r²SCAN run on FrMnO6At [P312], neutral Fr interstitial, 27-atom cell (remark: not the ground state) finished: total spin magnetic moment of the cell = 8 μ_B, maximum local spin moment = 2.485 μ_B
LDA run on graphite (C) [P6_3/mmc, no. 194], Co(C) (site 1 of 2), doped with 6.25% cobalt finished: reflectance at 589 nm = 22.29 %, refractive index at 589 nm = 1.934, Im(ñ) at 589 nm = 1.160, refractive index at 193 nm = 0.846, Im(ñ) at 193 nm = 0.827